Simulation summary

According to optB88-vdW, Ba at the La position (Ba_La) (14-fold site) in La-Ir compound La3Ir2 (space group R-3) (1 out of 18) (remark: doubtful: it includes the strain energy of another functional's geometry) has an energy of substitution of 0.85 eV.
According to r²SCAN, Cd substituting for Au in Hf3Ir2Au3 (space group P-62m) (1 in 9) has an energy of substitution of 0.42 eV.
At the MACE-MPA-0 (machine-learned potential) level, Al at the vanadium position (Al_V) in L12 VCo3 (1 out of 8) shows an energy of substitution of -0.35 eV.
According to PET-OMat-S (machine-learned potential), Li at the Sn position (Li_Sn) (site 1 of 7) in cadmium tin oxide CdSn7O8 (space group P4mm) (1 out of 14) (remark: doubtful: it includes the strain energy of another functional's geometry) has an energy of substitution of -0.79 eV.
According to r²SCAN+D4+SOC, N at the S position (N_S) in lanthanum gold sulfide LaAuS2 (space group Pnnm) (1 out of 16) (remark: doubtful: it includes the strain energy of another functional's geometry) has an energy of substitution of 3.20 eV.
At the r²SCAN+SOC level, Si at the Al position (Si_Al) (site 4 of 6) in Ru-Ni-Ag-Al compound Ru2NiAgAl6 (space group C2) (1 out of 18) (remark: doubtful: it includes the strain energy of another functional's geometry) shows an energy of substitution of 1.17 eV.
At the GAM level, Te substituting for In (site 2 of 2) in InSb-IV (space group Cmcm) (1 in 12) (remark: doubtful: it includes the strain energy of another functional's geometry) shows an energy of substitution of 0.19 eV.
At the GGA-PBEsol level, Mn substituting for Y in Y2C3N6 (space group C2/m) (1 in 6) shows an energy of substitution of 6.30 eV.
At the MACE-MPA-0 (machine-learned potential) level, Bi substituting for Sn in HfPd9Sn2 (space group P4/mmm) (1 in 4) shows an energy of substitution of 1.14 eV.
According to DFT-LDA, Au at the Pt position (Au_Pt) in PtN2O2 (space group R-3m) (1 out of 7) (remark: doubtful: it includes the strain energy of another functional's geometry) has an energy of substitution of 2.45 eV.
According to optB88-vdW, Sr at the Mg position (Sr_Mg) in post-perovskite MgGeO3 (1 out of 6) (remark: doubtful: it includes the strain energy of another functional's geometry) has an energy of substitution of 0.29 eV.
According to MS0, Ta at the vanadium position (Ta_V) (site 2 of 3) in vanadium tin oxide V3SnO8 (space group P2) (1 out of 6) (remark: doubtful: it includes the strain energy of another functional's geometry) has an energy of substitution of -1.50 eV.